Computed values

Calculations on gaseous Pd(OAc)2⁻ (doublet, anion of: bis(acetato)palladium) with ωB97X-D3(BJ) yield a distance from the Pd centre to the nearest ligand O atom of 2.302 Å, a maximum centre-to-ligand Pd–O distance of 2.317 Å, a minimum O-Pd-O angle of 57 degrees and a widest O–Pd–O angle of 180 degrees.

Calculations on gaseous Pd(O2CH)⁻ (singlet, rearranged, anion of: (formato)palladium) with ωB97X-D3(BJ) yield a d$_{min}$(Pd–O) of 2.159 Å.